Simulation summary

When TiNi3-type ThPd3 in P63/mmc is calculated with MACE-MPA-0 (machine-learned potential), the VRH shear modulus G is 51.13 GPa, the E_Hill is 137.4 GPa, the second-order elastic constant C11 is 220.2 GPa, the second-order elastic constant C12 is 114.7 GPa, the second-order elastic constant C13 is 110.8 GPa and the second-order elastic constant C33 is 204.3 GPa. We ran MACE-MPA-0 (machine-learned potential) on Y₂S₃ in #60 and found that its VRH shear modulus G is 24.83 GPa and its E_Hill is 66.69 GPa. We ran PET-OMat-S (machine-learned potential) on HfNb₂CN₂ in #71 and found that its VRH shear modulus G is 116.3 GPa and its E_Hill is 304.1 GPa. When Sc₄AlGaN₆ in #12 is calculated with r²SCAN+D3(BJ), the VRH shear modulus G is 152.8 GPa, the E_Hill is 374.0 GPa, the ΔH_mix relative to Sc₂AlN₃ (Immm) and Sc₂GaN₃ (Immm) is -1.049 meV atom⁻¹, the VRH Poisson's ratio is 0.224, the vL (polycrystal) is 9.494 km/s and the shear sound speed (polycrystalline) is 5.665 km/s. We ran SevenNet-l3i5+D3(BJ) (machine-learned potential) on SiSe₂ in #122 and found that its VRH shear modulus G is 17.41 GPa, its E_Hill is 42.62 GPa, its second-order elastic constant C11 is 45.29 GPa, its second-order elastic constant C12 is 5.34 GPa, its second-order elastic constant C13 is 23.33 GPa and its second-order elastic constant C33 is 43.00 GPa. We ran GFN1-xTB (tight binding) on Ga₆N₅P in #8 and found that its VRH shear modulus G is 45.38 GPa, its E_Hill is 115.8 GPa, its VRH Poisson's ratio is 0.276 and its Vickers hardness predicted by an empirical model is 6.852 GPa. We ran PET-OMAD-S (machine-learned potential) on Al6P2SbAs3 in Cm and found that its VRH shear modulus G is 35.45 GPa, its E_Hill is 90.70 GPa, its highest phonon frequency at q = 0 for the cell used in the calculation is 412.0 cm^-1, its ΔH_mix relative to Al₃PAs₂ (Cm) and Al₃PSb₂ (Cm) is 11.03 meV atom⁻¹, its VRH Poisson's ratio is 0.279 and its Vickers hardness predicted by an empirical model is 5.353 GPa. When In2AsP in P-4m2 is calculated with DFT (r2SCAN), the VRH shear modulus G is 31.53 GPa, the ΔH_mix relative to InAs (F-43m) and InP (F-43m) is 5.528 meV atom⁻¹, the VRH Poisson's ratio is 0.285, the vL (polycrystal) is 4.519 km/s, the shear sound speed (polycrystalline) is 2.476 km/s and the elastic-constant Debye temperature TD is 273.7 K. We ran MACE-MPA-0 (machine-learned potential) on CoNi₄Al₃Si₂ in #38 and found that its VRH shear modulus G is 52.50 GPa, its E_Hill is 143.7 GPa, its highest phonon frequency at q = 0 for the cell used in the calculation is 358.2 cm^-1, its ΔH_mix relative to CoNi₄Al₅ (Cmmm) and CoNi₄Si₅ (Cmmm) is -41.76 meV atom⁻¹, its VRH Poisson's ratio is 0.368 and its vL (polycrystal) is 6.357 km/s. When PbSnI₆ in #146 is calculated with PET-OMAD-S+D3(BJ) (machine-learned potential), the VRH shear modulus G is 7.12 GPa, the E_Hill is 18.70 GPa, the second-order elastic constant C11 is 24.11 GPa, the second-order elastic constant C12 is 9.08 GPa, the second-order elastic constant C13 is 13.64 GPa and the second-order elastic constant C33 is 33.30 GPa. We ran DFT (PBE) on chalcopyrite CdGeAs₂ in #122 and found that its VRH shear modulus G is 26.88 GPa, its E_Hill is 68.97 GPa, its second-order elastic constant C11 is 79.92 GPa, its second-order elastic constant C12 is 40.35 GPa, its second-order elastic constant C13 is 41.31 GPa and its second-order elastic constant C33 is 71.41 GPa. In experiments on it, the shear modulus is 28 GPa, the Young's modulus is 74 GPa, the C11 is 98 GPa (single crystal), the C12 is 60.5 GPa (single crystal), the C13 is 59.6 GPa (single crystal) and the C33 is 83.4 GPa (chalcopyrite, single crystal, 290 K, ultrasonic wave velocity). When Co₄MnW₃P₄ in #6 is calculated with MACE-MPA-0 (machine-learned potential), the VRH shear modulus G is 107.5 GPa, the E_Hill is 275.9 GPa, the highest phonon frequency at q = 0 for the cell used in the calculation is 410.0 cm^-1 and the ΔH_mix relative to CoWP (Pnma) and CoMnP (Pnma) is 7.730 meV atom⁻¹. We ran PW91 on CsRbZrF₆ in #156 and found that its VRH shear modulus G is 12.91 GPa, its E_Hill is 33.81 GPa, its highest phonon frequency at q = 0 for the cell used in the calculation is 560.6 cm^-1, its ΔH_mix relative to Cs₂ZrF₆ (P-3m1) and Rb₂ZrF₆ (P-3m1) is 4.259 meV atom⁻¹, its VRH Poisson's ratio is 0.309 and its vL (polycrystal) is 3.345 km/s. We ran PET-MAD-S 1.6 (machine-learned potential) on cubic perovskite CsCdCl₃ and found that its VRH shear modulus G is 16.95 GPa, its E_Hill is 43.57 GPa, its second-order elastic constant C11 is 61.39 GPa, its second-order elastic constant C12 is 19.99 GPa, its second-order elastic constant C44 is 14.83 GPa and its VRH Poisson's ratio is 0.285. We ran SevenNet-l3i5 (machine-learned potential) on ordered In₀.₅Al₀.₅GaO₃ in #146 and found that its VRH shear modulus G is 81.24 GPa, its E_Hill is 212.9 GPa, its second-order elastic constant C11 is 332.5 GPa, its second-order elastic constant C12 is 153.6 GPa, its second-order elastic constant C13 is 107.4 GPa and its second-order elastic constant C33 is 294.0 GPa. When ordered CuIn₀.₅Ga₀.₅O₂ in #164 is calculated with DFT (PBEsol), the VRH shear modulus G is 43.55 GPa, the E_Hill is 119.2 GPa, the second-order elastic constant C11 is 194.0 GPa, the second-order elastic constant C12 is 89.94 GPa and the second-order elastic constant C13 is 116.0 GPa. When Co3PtPd8Ni4 in R3m is calculated with MACE-MPA-0 (machine-learned potential), the VRH shear modulus G is 69.85 GPa, the E_Hill is 185.5 GPa, the second-order elastic constant C11 is 296.2 GPa, the second-order elastic constant C12 is 133.8 GPa, the second-order elastic constant C13 is 110.6 GPa and the second-order elastic constant C33 is 312.3 GPa. We ran MACE-MPA-0 (machine-learned potential) on TaRuCoAl in #99 and found that its VRH shear modulus G is 96.37 GPa, its E_Hill is 252.7 GPa, its second-order elastic constant C11 is 348.1 GPa, its second-order elastic constant C12 is 175.5 GPa, its second-order elastic constant C13 is 156.1 GPa and its second-order elastic constant C33 is 334.0 GPa. When Cs2PbSnCl6 in Fm-3m is calculated with PET-MAD-S 1.6 (machine-learned potential), the VRH shear modulus G is 9.60 GPa, the E_Hill is 25.42 GPa, the second-order elastic constant C11 is 51.38 GPa, the second-order elastic constant C12 is 10.50 GPa, the second-order elastic constant C44 is 5.47 GPa and the highest phonon frequency at q = 0 for the cell used in the calculation is 258.5 cm^-1. We ran PET-OMat-S+D3(BJ) (machine-learned potential) on InSbSTe₂ in #160 (remark: doubtful: the cell is unstable against strain in DFT) and found that its VRH shear modulus G is 9.35 GPa, its E_Hill is 26.01 GPa, its second-order elastic constant C11 is 64.20 GPa, its second-order elastic constant C12 is 43.88 GPa, its second-order elastic constant C13 is 24.87 GPa and its second-order elastic constant C33 is 51.20 GPa. We ran PET-OMat-S (machine-learned potential) on MnFe₂Ni₃ in #10 and found that its VRH shear modulus G is 67.13 GPa, its E_Hill is 169.5 GPa, its VRH Poisson's ratio is 0.263, its vL (polycrystal) is 5.007 km/s, its shear sound speed (polycrystalline) is 2.841 km/s and its elastic-constant Debye temperature TD is 417.8 K. We ran MACE-MPA-0+D3(BJ) (machine-learned potential) on NaGeNO in #29 and found that its VRH shear modulus G is 44.64 GPa and its E_Hill is 115.7 GPa. When Li₁₆TaNbP₈O in #146 is calculated with MACE-MPA-0 (machine-learned potential), the VRH shear modulus G is 30.08 GPa, the E_Hill is 74.92 GPa, the highest phonon frequency at q = 0 for the cell used in the calculation is 428.5 cm^-1, the ΔH_mix relative to Li₁₆Ta₂P₈O (R-3) and Li₁₆Nb₂P₈O (R-3) is 0.002 meV atom⁻¹, the VRH Poisson's ratio is 0.245 and the vL (polycrystal) is 5.974 km/s. We ran MACE-MPA-0 (machine-learned potential) on TiWO₄ in #7 and found that its VRH shear modulus G is 52.19 GPa, its E_Hill is 138.5 GPa, its highest phonon frequency at q = 0 for the cell used in the calculation is 601.1 cm^-1, its VRH Poisson's ratio is 0.327, its vL (polycrystal) is 5.177 km/s and its shear sound speed (polycrystalline) is 2.624 km/s.